Computed values

r2SCAN, intrinsic part, bands filled at 300 K run on InIrLu₂ [Fm-3m] finished: SHC for spin along the spin-current direction (r2SCAN) = 0 ħ/e S/cm, spin Hall conductivity σSH from the r2SCAN meta-GGA = 816 ħ/e S/cm